Calculated properties

ZrP2O6F2 (#147), neutral F vacancy, 33-atom supercell, elemental reference states by HSE06+D3(BJ) (remark: doubtful: it includes the strain energy of another functional's geometry) → formation energy E_f 5.5 eV
(0 1 0) Cu2AsSe2S surface (#36), d_slab = 7.3 Å by DFT (PBEsol) → work function Φ 5.4 eV